[ωB97M-V/SMD//B3LYP-D4] the second intermediate in the aqueous cleavage of the Si-Ge bond of SiH3-GeH3 (a cluster model of SiGe) by OH⁻, 3 further explicit waters, etchant at 1 mol/L, associative path; at this point: with the bond broken and a new group on the center: net atomic charge of the silicon centre from intrinsic atomic orbitals = 1.02 e, partial charge on the leaving germanium from intrinsic atomic orbital analysis = -0.41 e, Wiberg bond index of the newly formed Si–O bond = 0.76
[DFT (r2SCAN)] wurtzite BeO in P6_3mc, #186, As interstitial migration, path: the lowest for long-range travel, charge -1 (remark: a rival form or path lies close; not checked against measurements): migration barrier at a hydrostatic volumetric strain of -1.5% = 1.068 eV, migration barrier at a hydrostatic volumetric strain of +1.5% = 1.023 eV, migration energy at -2% biaxial strain in the (001) plane = 1.015 eV, diffusion barrier for the most favourable orientation under uniaxial [100] loading, strain -1% = 1.071 eV, diffusion barrier for the most favourable orientation under uniaxial [100] loading, strain +1% = 1.084 eV
[rev-vdW-DF2] SiBrI3 adsorbed on Si-terminated hexagonal MoSi2(10-11) (remark: this method missed its lab check on binding energies): adsorption free energy in the harmonic approximation at 200 °C and 10 Pa = 0.65 eV, adsorption free energy in the harmonic approximation at 300 °C and 10 Pa = 0.92 eV, adsorption free energy in the harmonic approximation at 400 °C and 10 Pa = 1.19 eV
[HSE06 (partly with r²SCAN force constants) + T-matrix and Boltzmann transport] diamond (C), Ti_C, neutral charge state (remark: the same calculation in r2SCAN missed its lab check; rough, as it's largely extrapolated to long waves; from a small supercell, whose images affect the defect strongly): phonon thermal conductivity at 300 K and a defect density of 1 × 10²¹ cm⁻³ = 213 W m⁻¹ K⁻¹
[DFT (PBEsol)] zinc- and hafnium-codoped wurtzite AlN, with 16.7% and 16.7% of cation sites occupied, respectively, single-domain (0001) epitaxial film, +2% biaxial strain, alloy modeled by one Al32Zn8Hf8N48 SQS (remark: not checked against measurements): e33 = 2.89 C/m², e31 = -0.58 C/m², e15 = -0.19 C/m², piezoelectric stress constant e31,f of a clamped thin film = -2.32 C/m²
[PBEsol on rescaled r²SCAN geometries] cubic Ta in Im-3m, #229, freestanding (110) thin film (t = 1.17 nm), thickness: 5 atomic layers, adsorbate: O (ordered, top side only), coverage: 6.5 atoms/nm² (remark: not checked against measurements): adsorption energy per O atom relative to ½ O2 (negative = bound, no ZPE) = -4.84 eV
[transition-state theory on r²SCAN+rVV10] amorphous TiO2 with 4.1 OH/nm², reaction O-[C6H11]* + Ru(EtCp)2 → O-Ru(EtCp)* + [C6H11]EtCp (Ru(EtCp)2 = bis(ethylcyclopentadienyl)ruthenium) at a full inhibitor layer of 3-hexyne (bound by hexyne + H* → C6H11*; 2.7 per nm²), 10 Pa gas pressure, 1.46 nm² cell (remark: not checked against measurements; one patch of a glass that a learned potential made; the separated products may be too high; with estimated vibrations): −kB d ln k_des/d(1/T) of the gaseous product at 250 °C = 0.92 eV, log10 of the frequency factor for desorption of the gaseous product in s⁻¹ at 250 °C = 16.9, decadic logarithm of the rate constant for release of the gaseous product from the surface in s⁻¹ at 250 °C = 8.1
[r²SCAN+rVV10] vacuum-separated ZrO2 (-101) slab containing 8 cation layers and constructed from the monoclinic structure (space group P21/c), 3 HCl adsorbed on each surface per 35 Å² cell (remark: not checked against measurements): mean cation–anion bond length in cation layer 1 (numbered from the surface, average of the two faces) = 2.248 Å, mean cation–anion bond length in cation layer 2 (numbered from the surface, average of the two faces) = 2.136 Å, mean cation–anion bond length in cation layer 3 (numbered from the surface, average of the two faces) = 2.138 Å, mean cation–anion bond length in cation layer 4 (numbered from the surface, average of the two faces) = 2.141 Å
[ωB97M-V//ωB97X-D3(BJ)] gaseous C6H7N2 (SMILES [NH]c1ccc(N)cc1) (remark: not checked against measurements): adiabatic IE = 6.62 eV
[r²SCAN+rVV10] unsupported (010) nanosheet comprising 6 cationic layers of orthorhombic Pbcn-Hf0.5Zr0.5O2, indexed with a = 4.9 Å, b = 5.7 Å, c = 5.2 Å, alternating Hf/Zr layers, coverage of 1 H2O per 26 Å² surface cell on each side (remark: not checked against measurements; it may have no barrier to the lower form; only metastable): surface excess stress parallel to the cell edge of length 4.95 Å (positive values indicate tension) = -0.39 N/m, surface stress ⊥ 4.95 Å cell edge (+ tensile, − compressive) = -0.60 N/m, shear surface stress along the 4.95 Å cell edge (absolute value) = 0.66 N/m
[r²SCAN with HSE06 band edges] CuAu-ordered AlGaAs2 in P-4m2, #115, Ru_Al, ordered alloy, under the most favorable growth conditions for the defect, Δμ_Ru = -0.6 eV and Δμ_Al = -0.88 eV relative to the elemental phases (remark: the defect may not keep this charge in a larger cell; not checked against measurements): E_form at the VBM (q = -3) = 8.22 eV
[LAK on r²SCAN geometries] amorphous 3:1:2 indium-gallium-zinc oxide, O atom (bonded to 4 In; 3.99 Å from the defect) at interstitial H (charge +1; as a hydroxyl; nearest metals Ga at 2.4 Å, In at 2.6 Å, In at 2.6 Å, Zn at 2.7 Å and In at 2.8 Å) (remark: such values missed their lab check; a learned potential made the glass): oxygen-17 quadrupolar coupling C_Q = 2.98 MHz
[r²SCAN + T-matrix and Boltzmann transport] 4H-SiC, O_i, 4H, charge q = 0, isotropic average (remark: this method missed its lab check; rough, as an atom is too loosely held to be harmonic; its structure depends on the supercell's size): defect concentration nd that lowers κL by 10% at 300 K = 1.2e+19 cm⁻³, defect concentration nd that lowers κL by 50% at 300 K = 2.2e+20 cm⁻³
[DFT (PBEsol)] otherwise adsorbate-free Si(001)(2×1), band of the scissor of SiH2 bonded to two Si (one mode per cell) at the reacting site before the step SiH2* → Si* + H2(g) (bridging the two atoms of one dimer (Si and Si)), computational cell 2.4 nm² in area: harmonic normal-mode frequency = 829 cm⁻¹
[LAK on r²SCAN geometries] amorphous InGaZnO4, O atom (neighbours Ga at 1.93 Å (which has 4 O), Ga at 1.99 Å (5 O), Zn at 2.11 Å (5 O), In at 2.17 Å (3 O); 3.02 Å from the defect) at an O vacancy holding one H (charge 0; as H on metal; the missing O was bonded to 1 In and 3 Zn; nearest metals In at 1.6 Å, Zn at 2.2 Å, Zn at 2.3 Å, Zn at 3.0 Å and In at 3.2 Å) (remark: a learned potential made the glass; it may ionize in a larger cell; this form is never the stable one in HSE06): s-projected atomic spin population (PAW sphere) = 0.005 electrons, p-orbital spin population in the atom's PAW sphere = 0.042 electrons
[RPBE-D3//r²SCAN+rVV10] InMe3 adsorbed on hydroxylated α-Al2O3(0001), with 15.3 bridging OH per nm², coverage 0.73 per nm², intact (remark: not checked against measurements): E_ads (negative for stable adsorption) = -1.07 eV
[DFT (PBEsol)] Σ51 (772)[1-10] symmetric tilt grain boundary in bcc Mo (remark: not checked against measurements): separation energy = 4.68 J m-2
[ωB97M-V//ωB97X-D3(BJ)] gas-phase dissociative ionization e⁻ + Ni(CO)2(py) → Ni(CO)2⁺ + pyridine + 2 e⁻, py: pyridine (remark: not checked against measurements; far from the other functionals; the double hybrid and the other functionals disagree): 0 K thermochemical limit for the reaction = 8.22 eV
[B3LYP-D4/C-PCM] the second transition state in the aqueous cleavage of the Si-O bond of SiF2-O in the ring SiF2O(SiH2O) (a cluster model of strained SiO2) by HF, 3 further explicit waters, etchant at 1 mol/L, associative path; at this point: Si-F forms and 2 H transfers: Si–O(leaving group) distance = 1.740 Å, imaginary frequency (absolute value) = 254 cm⁻¹, bond-forming Si–F distance = 2.148 Å, angle of the bond being formed to the leaving-group bond = 86 degrees
[RPBE on rescaled rev-vdW-DF2 geometries] In in place of one Ir atom in the top plane of the stepped Ir(211) surface (remark: the same calculation in rev-vdW-DF2 missed its lab check on pure metals): In-on-Ir defect formation energy E_f (chemical potentials: gas-phase InH3 − 3/2 H2 for In, elemental solid for Ir) = -3.46 eV, segregation energy E_seg with respect to the same type of site at a depth of 4.6 Å (negative if this site is favoured) = -2.65 eV
[LAK on r²SCAN geometries] amorphous In-Ga-Zn oxide (In:Ga:Zn = 4:2:3), O atom (of a hydroxyl; neighbours In at 2.13 Å (which has 5 O), Zn at 2.16 Å (4 O), In at 2.22 Å (5 O); H at 0.976 Å; 0.98 Å from the defect) at interstitial H (charge +1; as a hydroxyl; nearest metals In at 2.6 Å, In at 2.7 Å, Zn at 2.9 Å, In at 3.2 Å and In at 3.3 Å) (remark: such values missed their lab check; a learned potential made the glass): oxygen-17 quadrupolar coupling C_Q = -6.18 MHz, EFG asymmetry parameter η = 0.36
[r²SCAN+rVV10//rev-vdW-DF2] C–H bond cleavage of C5H6* to C5H5* and H* over Al-terminated Al3Ta(110) (remark: the same calculation in rev-vdW-DF2 missed its lab check): reaction barrier measured from the adsorbed reactant = 0.54 eV, TS energy vs. gas-phase reactant = -0.35 eV
[DFT (r2SCAN)] interstitial O in amorphous In-Ga-Zn-O with an In:Ga:Zn atomic ratio of 5:1:3, site where the defect of charge 0 relaxes into a peroxide species, one O with Ga and In neighbors at 1.87 and 2.20 Å, its partner with Zn neighbors at 1.98 and 2.07 Å (remark: a learned potential made the glass; not checked against measurements, and a related check on crystals missed; the RPA puts such levels lower in energy; one site in one model): trap depth Ec − Et (0/2−) = 0.42 eV
[ωB97M-V/C-PCM//B3LYP-D4] the aqueous cleavage of the Ge-Ge bond of GeF3-GeH3 (a cluster model of germanium) by F⁻, 3 further explicit waters, etchant at 1 mol/L, associative path (remark: this method missed its lab check): ΔGRC relative to isolated reactants (T = 25 °C) = 43.1 kJ/mol, Gibbs energy change from the separated reactants to the first intermediate (adduct) at 25 °C = -25.2 kJ/mol, ΔG(separated reactants → transition state 2) for forming the Ge–O bond at 25 °C = -18.7 kJ/mol, Gibbs free energy of the second intermediate (adduct) relative to the separated reactants at 25 °C = -19.7 kJ/mol, Gibbs energy of the third transition state relative to the separated reactants (Ge-Ge breaks and H transfer, 25 °C) = 116.0 kJ/mol, INT3 free energy at 25 °C referenced to infinitely separated reactants (after bond scission, with a new group on the reaction center) = 110.2 kJ/mol
[r²SCAN+rVV10//rev-vdW-DF2] B27-TiB (remark: not checked against measurements): enthalpy of formation at 298 K (harmonic approximation) = -0.925 eV atom⁻¹
[r²SCAN+rVV10] ScF3 bulk in Pm-3m, etch reaction ScF3(s) + 3 HCl(g) → ScCl3(g) + 3 HF(g): ΔE_overall per atom removed = 4.16 eV
[ωB97M-V//ωB97X-D3(BJ)] dissociative (e,2e) reaction of gas-phase SbFBr leading to neutral SbBr and the F⁺ ion (remark: not checked against measurements): 0 K thermochemical limit for the reaction = 21.74 eV
[PBEsol ΔSCF on r²SCAN+rVV10 geometries] clean (010) face of orthorhombic NiSi (Pnma, shortest axis b), C atom (bonded to 2 H, C and Ga; one of 2 alike) of intact adsorbed GaEt3, coverage 0.89 × 10¹⁴ cm⁻² (remark: not checked against measurements; the thin slab distorts; the surface is metastable, as it has a lower form; partly dissociated, with a bond stretched by over 18%; at best metastable, as a reacted form is lower): core-level C 1s binding-energy shift (relative to C bonded to 2 H, C and Ga in gaseous GaEt3, after adding the adsorbate-free surface's work function) = -1.35 eV
[r²SCAN-D4//ωB97X-D3(BJ)] gas-phase dissociation SnMe(NH2)3 → Sn(NH2)3 + CH3 (remark: not checked against measurements): BDE at 0 K = 2.40 eV
[dielectric-dependent range-separated hybrid r²SCAN] Na adatom on a freestanding 2H-WS2 monolayer: equilibrium charge state at midgap = 1 e, q_max (stable charge states) = 1 e, minimum stable defect charge q_min = 0.00 e
[r²SCAN+rVV10] non-crystalline Si3N4 with 4.3 surface NH2 and 4.3 surface NH per square nanometer, reaction N-H* + Si2H6 → N-SiH2(SiH3)* + H2, 1.16 nm² of surface per supercell (remark: this method missed its lab check on barriers; a lower path may exist; its edge-sharing tetrahedra may be unusually reactive; one patch of a glass that a learned potential made; the slab has a lower form): energy barrier with respect to the adsorbed state = 1.35 eV, transition-state energy relative to the separated reactants = 0.86 eV
[optB88-vdW//r²SCAN+rVV10] clean ruthenium (0001) surface, tricarbonyl(trimethylenemethane)ruthenium adsorbed on a full inhibitor layer of HCOOH (bound by HCOOH → CHO2* + ½ H2; 7.6 per nm²), 1.57 nm² of surface per supercell (remark: not checked against measurements): molecular adsorption energy, E(surface + molecule) − E(surface) − E(molecule) = -0.69 eV